Computed values

| Compound | Space group | Method | Remark | Result |
|---|---|---|---|---|
| MnAgGa | P6₃/mmc | DFT-HSE06 | - | net spin moment 1.43 μB/atom |
| NaGeP | R3m | SevenNet-l3i5+D3(BJ) (machine-learned potential) | - | bulk modulus B_0 47 GPa |
| SrMgAg2Ga2 | P-3m1 | PET-OMAD-S (machine-learned potential) | - | bulk modulus B_0 53 GPa |
| Cu₂HgBr₂I₂ | P1 | HSE03+SOC | - | computed energy gap 1.48 eV |
| Ba₂ZnAsP | Ima2 | MS1 | - | conduction-band effective mass 0.54 m_e |
| Lu2ZrO5 | C2/c | DFT-r2SCAN | doubtful | hole effective mass (harmonic mean over directions) 2.258 m_e |
| CdLaSn | P6₃/mmc | DFT-r2SCAN | - | ρλ product along [001] 13.51 10⁻¹⁶ Ω m² |
| VS₂ | R-3m | rVV10 | - | net spin moment 0.19 μB/atom |